sp²-bonded a-BN with one extra K atom, charge +1, Fermi level at mid-gap, mean over cells' lowest sites / PBEsol on r²SCAN geometries (remark: not checked against measurements; the glass is a bond-switching model; the guest binds to a flaw of the glass in some cells; the glass settled further in some cells; this method may prefer other sites) / incorporation energy with respect to bulk K -2.10 eV / formation energy with μ_K set to the energy of an isolated K atom -3.02 eV
OH-terminated amorphous SiO$_2$ (4.1 OH nm⁻²), trimethylgallium adsorbed, 1.45 nm² cell, gas at 10 Pa / transition-state theory on optB88-vdW//r²SCAN+rVV10 (remark: not checked against measurements; one patch of a glass that a learned potential made; the slab has a lower form) / log10 of the equilibrium fractional coverage by the intact molecule at 250 °C, ignoring reactions -7.4
polar orthorhombic (Pca21) Hf$_{0.5}$Zr$_{0.5}$O$_2$ with Ca on 3.12% of the cation sites and compensating vacancies on 1.56% of the O sites, clamped to the polar phase's (111) plane at 0% biaxial strain, in its own lowest orientation, one quasi-random Zr16Hf15CaO63 cell / r²SCAN+rVV10 (remark: not checked against measurements) / ΔE vs. polar Pca21 film 0.0 meV per formula unit
bare W(110) surface, reaction TaCl5 → TaCl5* (between the inhibitors) at a full inhibitor layer of (dimethylamino)trimethylsilane (bound by SiMe3(NMe2) → SiC5H14N* + ½ H2; 2.0 per nm²), 1.48 nm² cell, gas at 10 Pa / transition-state theory on rev-vdW-DF2//r²SCAN+rVV10 (remark: not checked against measurements; from a constrained structure, not a true saddle; the inhibitors move aside, over an unknown barrier; the top may be a constrained point on the way into the layer; with estimated vibrations) / log10 of the net rate per site in s⁻¹ at 250 °C, ignoring competing reactions -0.6 / log10 of the net rate per site in s⁻¹ at 400 °C, ignoring competing reactions -0.6 / log10 of the net rate per site in s⁻¹ at 550 °C, ignoring competing reactions -0.6
gas-phase dissociative ionization e⁻ + GaMe2(OEt) → GaMe(OEt) + CH3⁺ + 2 e⁻ / B2GP-PLYP-D3(BJ)//ωB97X-D3(BJ) (remark: not checked against measurements) / 0 K thermochemical limit for the reaction 12.91 eV
rearranged OH-terminated amorphous InGaZnO$_4$ with 1.7 OH/nm² replaced by Cl, 1.16 nm² cell / HSE06//r²SCAN+rVV10 (remark: one patch of a glass that a learned potential made) / VBM of the upper half of the slab vs. vacuum -8.06 eV / CBM of the slab's upper half vs. vacuum -4.56 eV
monoclinic HfO$_2$, sodium dopant on a hafnium site, net spin 3 μB at charge +2 and 2 μB at charge +1 / r2SCAN meta-GGA (remark: the spin is unsure; the same atoms are lower as another defect; one charge would lose its carrier to a band; the host itself traps this carrier about as well; this method missed its lab check) / (+2/+1) defect level above the top of the valence band -0.21 eV / (+2/+1) defect level below the bottom of the conduction band 4.80 eV
perovskite SrHfO$_3$:Ga,F (1 Ga_Hf + 1 F_O per 8 f.u.), lowest arrangement found, stress-free, space group P1, pseudocubic axes a ≤ b ≤ c / DFT (PBEsol) (remark: not checked against measurements; includes local shifts around the defects) / average polar displacement of Hf along a 0.001 Å / average polar displacement of Hf along b 0.005 Å / average Hf polar off-centering along c 0.021 Å / ionic dipole moment per unit volume from formal charges 1.2 μC/cm2
ClF$_3$ adsorbate on a clean CoSi$_2$(111) substrate ending in a Si/Co/Si trilayer, coverage 0.91 per nm², reacted: split into Cl (on Si) and 3 × F (on Si), 3 Cl-F bonds opened / r²SCAN+rVV10 (remark: distant slab atoms move, so it may depend on the cell's size) / shortest Cl_ads–Si_surf bond distance 2.06 Å / shortest F_ads–Si_surf bond distance 1.60 Å
bare (001) surface of the monoclinic polymorph of WO$_3$, ordered monolayer of the thiol C8H18S (R-SH → RS* + H*, R = octyl, H* on a surface anion), 1.84 molecules per nm², 1 per cell / rev-vdW-DF2 (remark: protons moved, so the layer isn't quite the equation's product) / number of gauche defects in the tails 0 per cell / average number of bonds formed with the substrate 1 per molecule / S(molecule)–W(surface) bond length 2.79 Å
a-In–Ga–Zn–O with cation ratio In:Ga:Zn = 1:3:2, O atom (neighbours Ga at 1.86 Å (which has 4 O), Zn at 2.09 Å (4 O), In at 2.13 Å (5 O), In at 2.39 Å (6 O)), defect-free, quenched sample 2, 1 eV broadening, energy scale calibrated to ZnO's measured peak / LAK with a full core hole on r²SCAN geometries (remark: such values missed their lab check; a learned potential made the glass) / O K-edge onset energy (σ = 0.25 Mb) 532.18 eV / O K-edge XAS centroid (528–548 eV) 538.40 eV / X-ray absorption peak energy E$_p$ (O K edge, 1st of 2 peaks) 534.2 eV / E$_{peak}$ (O K-edge XAS, 2nd of 2 peaks) 536.1 eV
gas-phase reaction GaCl3(PH3) → GaCl3 + PH3 / ωB97M-V//PBE0-D3(BJ) (remark: this method missed its lab check) / bond dissociation energy at 298 K (as an enthalpy) 62.4 kJ/mol / Gibbs free energy change of the reaction at 298 K and 1 bar 22 kJ/mol / Gibbs free energy change of the reaction at 500 K and 1 bar -7 kJ/mol / Gibbs free energy change of the reaction at 700 K and 1 bar -35 kJ/mol
O-precovered Ru(0001) (0.25 ML, hcp sites, 2×2), surface Ru atom (bonded to 9 Ru, and to Cl of the adsorbate; 1.2 Å below the adsorbate-free surface's top heavy atom; one of 4 alike) beside reacted SnCl4 (split into Cl3Sn (on O and Ru) and Cl (on Ru)), coverage 0.99 per nm² / r²SCAN+rVV10 (remark: other products may be lower) / min. Ru-Ru bond distance 2.58 Å / max. Ru-Ru bond distance 2.73 Å / Ru–Cl bond length to the adsorbate 2.46 Å
dissociation of gaseous MoO(OH)⁺ into Mo(OH) and O⁺ / ωB97M-V//ωB97X-D3(BJ) (remark: not checked against measurements) / ΔE$_{diss}$(0 K) 12.43 eV
OH-terminated amorphous Al$_2$O$_3$ (7.2 OH nm⁻²), reaction [C5H7O2]* + Mo(MeCp)(CO)2(NO) → [C5H7O2]Mo(MeCp)(CO)(NO)* + CO (Mo(MeCp)(CO)2(NO) = dicarbonyl(methylcyclopentadienyl)(nitrosyl)molybdenum) at a full inhibitor layer of acetylacetone (enol) (bound by Hacac + OH* → C5H7O2* + H2O; 3.6 per nm²), less one molecule per cell,, 1.11 nm² cell, gas at 10 Pa / transition-state theory on HSE06-D3(BJ)//r²SCAN+rVV10 (remark: not checked against measurements; an unconfirmed saddle; one patch of a glass that a learned potential made; the slab has a lower form; with estimated vibrations) / log10 of the net rate per site in s⁻¹ at 150 °C, ignoring competing reactions -26.7 / log10 of the net rate per site in s⁻¹ at 250 °C, ignoring competing reactions -22.1 / log10 of the net rate per site in s⁻¹ at 350 °C, ignoring competing reactions -19.0
indium zinc oxide (amorphous, 1 In per 3 Zn), O atom (neighbours In at 2.04 Å (which has 4 O), Zn at 2.13 Å (5 O), Zn at 2.14 Å (5 O), Zn at 2.15 Å (4 O); 2.78 Å from the defect) at an O vacancy holding one H (charge +1; as H on metal; the missing O was bonded to 1 In and 3 Zn; nearest metals In at 1.9 Å, Zn at 2.0 Å, Zn at 2.0 Å, Zn at 2.3 Å and Zn at 3.4 Å) / LAK on r²SCAN geometries (remark: such values missed their lab check; a learned potential made the glass; includes a lasting rearrangement of the glass) / oxygen-17 quadrupolar coupling C_Q 2.93 MHz / quadrupolar asymmetry parameter η$_Q$ 0.72